When a native C interstitial (C_i) in 4H-silicon carbide (μ_tot(q = 0) = 2 μB, μ_tot(q = -1) = 1 μB, q = 0 in a metastable atomic configuration) is calculated with r²SCAN (remark: this method missed its lab check), the (0/1-) charge transition level above the VBM is 2.10 eV and the (0/1-) charge transition level below the CBM is 0.51 eV.

We ran ωB97M-V/SMD//B3LYP-D4 with no outer waters on aqueous [Ge(OH)5]⁻ (trigonal bipyramidal, singlet) and found that its HOMO eigenvalue is -10.426 eV, its LUMO eigenvalue (state may have diffuse character) is 0.683 eV, its solvation energy ΔE_solv in implicit solvent is -310.9 kJ/mol and its total dipole moment (COM origin) is 5.75 D.

When H_i diffusion in HfC (hafnium monocarbide) (space group No. 225) (without tunneling correction) is calculated with RPBE + harmonic transition-state theory on rescaled r2SCAN geometries and vibrations (remark: not checked against measurements; most of the impurity would be trapped at vacancies, so a measured diffusivity would be lower), the log₁₀ D (D in m²/s) at 100 °C is -14.0, the log₁₀ D (D in m²/s) at 400 °C is -10.9, the log₁₀ D (D in m²/s) at 800 °C is -9.3, the effective activation energy of diffusivity, −kB d(ln D)/d(1/T), at 400 °C is 0.54 eV and the log₁₀[D₀/(m² s⁻¹)] at 400 °C is -6.9.

When the reaction HfCp(NMe2)3 → C11H22HfN3* + H* (by C-H scission; HfCp(NMe2)3 = (cyclopentadienyl)tris(dimethylamido)hafnium) on bare Mo(110) (1.12 nm² cell) is calculated with rev-vdW-DF2//r2SCAN+rVV10 (remark: not checked against measurements), the ΔEr for forming the adsorbed products from the non-interacting reactants is -3.57 eV.

We ran ωB97M-V//ωB97X-D3(BJ) on the dissociation of gaseous SiF2Br⁺ into SiF2 and Br⁺ (remark: not checked against measurements) and found that its dissociation energy at 0 K is 5.10 eV.

We ran optB88-vdW//rev-vdW-DF2 on the reaction SiI3OC(CH3)(CHC(CH3)(O))* → SiI2OC(CH3)(CHC(CH3)(O))* + I* on Si-terminated MnP-type RhSi(011) (axes b < a < c) (remark: the same calculation in rev-vdW-DF2 missed its lab check; a lower, chelated state may have been missed) and found that its activation energy (Ea) relative to the adsorbed reactant state is 0.26 eV.

When EtI adsorbed on Co(0001), with a full layer of H in fcc hollows (1.19 intact molecules per nm²) is calculated with vdW-DF2 (remark: not checked against measurements), the ΔE_ads (negative means binding) is -0.37 eV.

We ran PBEsol on HSE06 geometries on an O vacancy with added F (charge +1; 1.3 Å into the amorphous InGaZnO4 from the interface; nearest its centre are F at 0.0 Å, Ga at 1.9 Å and In at 2.2 Å) in a stack of amorphous SiO2 on amorphous InGaZnO4 (remark: atoms' shifts narrowly missed their lab check; one small model of the interface; includes a wider rearrangement of the stack) and found that its initial-state O 1s binding energy shift due to the defect, for a single atom 3.4 Å from the defect centre is 0.24 eV, its initial-state Si 2p binding energy shift due to the defect, for a single atom 3.4 Å from the defect centre is 0.26 eV and its initial-state Zn 2p binding energy shift due to the defect, for a single atom 3.4 Å from the defect centre is 0.32 eV.

We ran RPBE//rev-vdW-DF2 on the CH3/NiAl(110) adsorption system (Al/Ni-terminated, 6.4 CH/nm² preadsorbed) (A = 0.94 nm²) (remark: the same calculation in rev-vdW-DF2 missed its lab check on clean surfaces; the layer rearranges into a lower form than its reference) and found that its binding energy to the surface (negative if bound) is -1.13 eV and its coverage-induced change in adsorption energy from the clean surface (positive if weaker) is -0.01 eV.

When a Ga atom (bonded to 4 O; 3.35 Å from the defect) at an O vacancy holding two H (charge 0; as two H on metals; the missing O was bonded to 1 Ga and 2 Zn; nearest metals Zn at 1.7 Å, Ga at 2.2 Å, Zn at 2.6 Å, Zn at 3.3 Å and Ga at 3.7 Å) in underdense amorphous InGaZnO4 of density 5.53 g/cm³ is calculated with r²SCAN (remark: not checked against measurements; a learned potential made the glass; includes a lasting rearrangement of the glass; with the core hole its sign may differ), the initial-state Ga 1s core-level binding energy shift relative to the Ga average in the defect-free film is 0.06 eV and the Ga 1s binding energy shift in the initial-state approximation, relative to the same atom without the defect is 0.12 eV.

When polar orthorhombic (Pca21) ZrO2 with Ca on 3.12% of the cation sites and compensating vacancies on 1.56% of the O sites ((111) film at -2% biaxial strain, one quasi-random Zr31CaO63 cell, uniform polarization reversal with oxygen crossing the cation planes, through Pbcm) is calculated with GGA-PBEsol (remark: not checked against measurements), the barrier height for polarization switching is 123.8 meV per formula unit, the total energy change on polarization reversal with the dopant configuration frozen is 0.4 meV per formula unit and the spontaneous polarisation along c, taken as half the switched charge is 63.9 μC/cm².

When the second intermediate in the aqueous cleavage of the B-O bond of B(OH)2-OSi(OH)3 (a cluster model of borosilicate glass) by HF with HCl (3 further explicit waters, etchant at 1 mol/L, its parts already together, associative path; at this point: adduct) is calculated with ωB97M-V/SMD//B3LYP-D4, the Wiberg bond index of the B–O bond to the leaving group is 0.51, the IAO net charge q(B) of the central atom is 0.98 e, the net atomic charge of the leaving O from IAO population analysis is -0.77 e and the Wiberg bond order of the new B–F bond is 0.75.

We ran GGA-PBEsol on the type-B ledge (close-packed, with a triangular microfacet as its riser) on the (111)-oriented surface of CoSi2 (cobalt disilicide) (CaF2 type, unreconstructed, intact Si-Co-Si terrace layer, step height 1 layer, vicinal plane (331), terrace width 7.6 Å, 3rd lowest-energy edge (PBEsol, midpoint μ), min. CN = 4 at Co, ΔN_Si = −1 per period vs. bulk + terraces, for Si with CN = 8 (r_cut = 2.76 Å)) and found that its displacement u⊥ from the bulk lattice site (normal to the vicinal plane, positive outwards) is -0.10 Å and its average relative bond-length change Δd/d_bulk is -1.9 %.

We ran r2SCAN+rVV10 on the etch step *Ti + *OH + HCl(g) → *Ti-Cl + H2O(g) (HCl turning OH into H2O) on TiN(111), with a full layer of O in the places of the next N, and H on one O in three (cell area 0.93 nm²) (remark: not checked against measurements) and found that its E_ads before reaction (negative = bound) is -0.58 eV and its ΔE (separated reactants → separated products, best site) is 0.05 eV.

When C interstitial at the asymmetric 64° (8 -9 1 12)/(3 2 -5 -18) grain boundary in hcp Ru (site no. 9 of 106 in order of increasing energy from a machine-learning potential, 0.8 solutes per nm²) is calculated with PBEsol + Landauer transport (remark: the same calculation in r2SCAN missed its lab check on pure metals' clean boundaries), the ΔγGB (specific resistance change from the clean GB) is -0.010 fΩ m², the specific resistance is 0.682 fΩ m², the average probability that an electron coming from the (8 -9 1 12) grain is reflected is 53.0 %, the average probability that an electron coming from the (3 2 -5 -18) grain is reflected is 54.9 % and the Landauer conductance divided by cross-sectional area is 0.7909 ×10¹⁵ S/m².

We ran r2SCAN+rVV10 on Ta 5-atom cluster on α-cristobalite SiO2(101) with 4.9 F per square nanometre (remark: this method missed its lab check; reactions weren't searched for, so a lower one may exist) and found that its relative energy of the surface-bond-cleaving geometry versus the lowest-lying intact geometry is -2.08 eV.